First-principles data

formula, symmetry, functional, remark, result
GdAl2Si2, P-3m1, r2SCAN, -, slope of ln(magnetic moment) vs. ln(volume) 0.04; bulk modulus 81.3 GPa
SrCaCuGa, Amm2, r2SCAN, "metallic, and in good metals electrons carry most of the heat", "κ_e (Wiedemann–Franz, 300 K) 22 W/mK; K/G 2.44; longitudinal acoustic velocity 3.74 km s⁻¹; transverse acoustic velocity 1.93 km s⁻¹; v_m 2.16 km s⁻¹; Debye temperature 213 K; lower limit of lattice thermal conductivity 0.46 W/mK"
Pd3CuTe, P21/m, r2SCAN, -, copper electric field gradient (V_zz) 1.98 ×10²¹ V/m²; EFG asymmetry parameter η at the Cu site 0.35; Cu quadrupolar coupling constant C_Q (absolute value) 10.5 MHz; highest zero-field quadrupole resonance frequency of the Cu nuclei 5.38 MHz; tellurium electric field gradient (V_zz) 3.71 ×10²¹ V/m²; EFG asymmetry parameter η at the Te site 0.96
Hf3TiZn2, P4/mmm, r2SCAN, -, ρλ product along the least favorable axis 42.5 ×10⁻¹⁶ Ω m²
RbY(SeO4)2, P-3, HSE06, -, calculated band gap E_g 6.21 eV
C5H9EuN2O8, C2221, r²SCAN+rVV10, -, Eu 4f PDOS per atom integrated over occupied states 6.2; VBM-referenced center of mass of the occupied Eu 4f partial DOS -0.70 eV; C 2p PDOS per atom integrated over occupied states 2.0; VBM-referenced center of mass of the occupied C 2p partial DOS -5.82 eV; O 2p PDOS per atom integrated over occupied states 4.7; VBM-referenced center of mass of the occupied O 2p partial DOS -2.86 eV
Ni6Ge2B, P-62m, r2SCAN, -, absorptive part ε_2 of the interband dielectric function averaged from 800 to 2500 nm 25
Ce5Mg41, I4/m, r2SCAN, -, μ_0M_s 0.062 T; spin polarisation P(E_F) 15 %
CoNi7, P-6m2, r2SCAN, -, μ_0M_s 0.98 T; spin polarisation P(E_F) -81 %
MoRu3, Pmmn, r2SCAN, -, V/N 14.0 Å^3/atom
TaMoCo4, P-3m1, r2SCAN, -, site-projected magnetic moment of Ta 0.13 μB; site-projected magnetic moment of Mo 0.33 μB
C17H15CdNO6, C2/c, r²SCAN+rVV10, -, C 2p PDOS per atom integrated over occupied states 2.7; VBM-referenced center of mass of the occupied C 2p partial DOS -4.80 eV; O 2p PDOS per atom integrated over occupied states 4.7; VBM-referenced center of mass of the occupied O 2p partial DOS -2.97 eV
Pt9CuAl2, P4/mmm, r2SCAN, -, interband ε_2 at 3 eV 12; interband ε_2 at 5 eV 5.6
Mg11Pd4In9, Cmmm, r2SCAN, -, D(E_F) 0.29 per eV per atom
Ag2Br4Cl, C2/m, HSE06, -, calculated band gap E_g 0.37 eV
SrSeF6, R-3m, r2SCAN, -, CBM effective mass 2.20 m₀
Tl2PbCl2F2, I4/mmm, r²SCAN+rVV10, -, V/N 25.8 Å^3/atom
TbBS3, Pna21, r2SCAN, -, avg. Bader vol. (Tb) 16.0 Å^3; avg. Bader vol. (B) 3.9 Å^3; avg. Bader vol. (S) 25.5 Å^3
La3Ni2Cu9, Immm, r2SCAN, -, nickel electric field gradient (V_zz) -1.05 ×10²¹ V/m²; EFG asymmetry parameter η at the Ni site 0.22; Ni quadrupolar coupling constant C_Q (absolute value) 4.12 MHz; highest zero-field quadrupole resonance frequency of the Ni nuclei 2.07 MHz
K2HgAcF8, P-1, r2SCAN, -, electron density-of-states effective mass 10 m₀; N_C (300 K) 8.5e+20 cm^-3; energy offset of the next same-spin conduction band 3.92 eV; energy offset to the CBM of the other spin channel 3.73 eV; hole eff. mass 38 m₀; density-of-states mass m_d* for holes 13 m₀
CaY4Sb5, Immm, r²SCAN+rVV10, -, elastic constant C44 19.1 GPa; elastic constant C55 61.3 GPa; elastic constant C66 19.1 GPa
C15H11NO4, P-1, r²SCAN+rVV10 shifted to the HSE06 gap, -, photon energy hν at the 1 per micron onset of direct absorption 3.72 eV; calculated offset of the absorption onset above the band gap 0.04 eV; photon energy hν at the 10 per micron onset of direct absorption 4.70 eV; direct contribution to the absorption coefficient at 589 nm 0.00 per μm; ideal solar conversion efficiency of a 0.5 micron thick PV cell without phonon-assisted absorption 0.4 %
BaSi3, P63/mmc, r2SCAN, -, ρλ product along the least favorable axis 39.3 ×10⁻¹⁶ Ω m²
NH4CaCl3, Pmc21, r2SCAN, -, avg. Bader charge (Ca) 1.60 e; avg. Bader charge (N) -1.14 e; avg. Bader charge (H) 0.49 e; avg. Bader charge (Cl) -0.81 e